Calculated properties

| Crystal | Functional | Remark | E(substitutional Mg) − E(most stable Mg state there) [eV] | Energy of the Mg_Rh–V_Rh pair relative to the most stable Mg state there [eV] |
|---|---|---|---|---|
| diffusion of magnesium in bulk rhodium | GGA-PBEsol | the same calculation in r2SCAN missed its lab check | 0.00 | 1.97 |